Computed values

CoGaTeO6 (No. 102) / r²SCAN + spin-orbit coupling / r²SCAN bandgap including SOC: 1.20 eV
Ba6Pd3Ag (No. 11) / DFT (r2SCAN) / principal component of the electric field gradient at the silver site: -2.46 ×10²¹ V/m² / Ag-site field-gradient asymmetry parameter: 0.00
MgCdS2 (No. 1) / DFT (r2SCAN) / volume per atom: 23.4 Å3/atom
TiV2W2 (P21/m) / DFT (r2SCAN) / minimum vanadium–tungsten bond distance d_min: 2.62 Å / minimum titanium–tungsten bond distance d_min: 2.67 Å